formula  symmetry  functional  enthalpy of formation [eV atom⁻¹]
tetragonal LuScO2S  P4mm, no. 99  r2SCAN meta-GGA  -3.35
hexagonal V4GaC2P  P-6m2, no. 187  HSE06 hybrid DFT  -0.76